{"compound": "NbPt2", "space_group": "Fd-3m, no. 227", "method": "DFT-PBEsol", "frequency of the lowest Γ-point optical mode (negative values denote imaginary frequencies) [1/cm]": -67.96}